Simulation summary

With r2SCAN, we obtain for orthorhombic Nb2 Pd1 Ta2 (space group Fmmm, No. 69) a calculated band gap of 0.00 eV. Calculations on the (104) tetragonal Ir4 Sc3 Zn1 surface (space group P4/mmm, No. 123) with LDA yield a surface energy of 2.30 J/m². Calculations on the (0001) 1T-ZrTe2 surface (space group P-3m1, No. 164) with r2SCAN+rVV10 yield a surface energy of 0.17 J/m². With r2SCAN, we obtain for NbNi2B2 (space group Pmmn) a shear modulus of 126 GPa and a Young's modulus of 321 GPa. Calculations on monoclinic Ho1 O7 P2 Rb1 (space group P2_1/c, No. 14) with r2SCAN+rVV10 yield a bulk modulus of 40 GPa. Calculations on triclinic Cu1 O40 S7 Ti8 (space group P1, No. 1) with r2SCAN yield a density of 2.97 g/cm³, an energy above competing phases of 66 meV/atom and a cohesive energy of 5.22 eV/atom. With r2SCAN, we obtain for a neutral Ag vacancy (V_Ag) in monoclinic Ag2 Ba3 S4 (space group C2/m, No. 12) (under silver-rich conditions) a formation energy of 1.25 eV. With r2SCAN, we obtain for monoclinic O5 Te2 (space group P2_1, No. 4) a formation energy of -1.03 eV per atom. With r2SCAN, we obtain for monoclinic Ca2 Ga9 Rh3 (space group C2/c, No. 15) a shear modulus of 57 GPa and a Young's modulus of 145 GPa. Calculations on hexagonal Bi1 La1 Li1 (space group P6_3/mmc, No. 194) with r2SCAN+rVV10 yield a shear modulus of 30 GPa and a Young's modulus of 74 GPa. Calculations on monoclinic As1 Se4 Te1 (space group C2/m, No. 12) with r2SCAN+D4 yield a bulk modulus of 34 GPa. Calculations on scheelite-type NaCeMo2O8 (space group I-4, No. 82) with HSE06 yield a calculated band gap of 2.78 eV.